Computed values

| Crystal | Space group | Functional | net magnetic moment μ [Bohr magnetons per atom] |
|---|---|---|---|
| NiAs-type NiS | - | r²SCAN | 0.0 |
| Fe4YBaO7 | C2, No. 5 | r2SCAN+U | 0.0 |
| Pd2MnZn2O8 | C2/m, No. 12 | r²SCAN | 0.0 |
| W2ZnCuSr4O12 | P4/m, No. 83 | r²SCAN | 0.0 |
| AgAs2F12 | P-1, No. 2 | r2SCAN+rVV10 | 0.1 |
| Gd2SCl4 | C2/c, No. 15 | r²SCAN | 0.0 |
| Mn4Ca5O9 | Cm, No. 8 | r2SCAN+U | 0.0 |
| IrLiF6 | R-3, No. 148 | r²SCAN | 0.0 |